Computed values

Task: estimate the PET-OMat-S (machine-learned potential) result for delta-tungsten mononitride (P-6m2) (under +1.8% shear between [1-100] and [11-20]).
Answer: lowest ω<sub>opt</sub>(Γ) (< 0 if imaginary) 328.9 cm⁻¹

Q: What does PBEsol give for orthorhombic Ag<sub>2</sub>GeSiTe<sub>4</sub> (Fmm2)?
A: The lowest ω<sub>opt</sub>(Γ) (< 0 if imaginary) is 31.28 cm⁻¹.

Task: estimate the PBEsol result for monoclinic Rb<sub>2</sub>SrSn<sub>2</sub>Se<sub>4</sub> (C2/m) (remark: doubtful).
Answer: directional harmonic mean hole mass ⟨1/m<sub>h</sub>*⟩⁻¹ 0.575 m_0

Q: What does r2SCAN give for monoclinic Cs<sub>2</sub>Al<sub>2</sub>As<sub>2</sub>S (C2/m) (constrained to the Cs<sub>2</sub>Al<sub>2</sub>P<sub>2</sub>S lattice)?
A: The calculated E<sub>g</sub> is 1.96 eV.

Q: What does r2SCAN give for AuRhO2 (P63/mmc)?
A: The cell parameter a is 3.100 angstrom, the c lattice constant is 12.25 angstrom, the D<sub>calc</sub> is 10.81 g/cm³ and the ⟨d<sub>NN</sub>⟩ is 2.053 angstrom.

Q: What does BEEF-vdW give for orthorhombic W<sub>5</sub>Ag (Cmmm) (biaxially strained by +2% in the (001) plane)?
A: The average DOS within approximately ±0.2 eV of the Fermi level is 0.944 states/eV per atom, the E<sub>strained</sub> − E<sub>unstrained</sub> is 16.58 meV/atom and the average in-plane stress (tensile positive) is 7.565 GPa.

Task: estimate the vdW-DF3-opt2 result for hexagonal Y<sub>3</sub>Sc<sub>3</sub>RhSi<sub>2</sub> (P-62m).
Answer: ΔE<sub>f</sub> -0.69 eV/atom

Task: estimate the PBEsol result for ZnScIrPt (F-43m).
Answer: ΔE<sub>f</sub> -0.76 eV/atom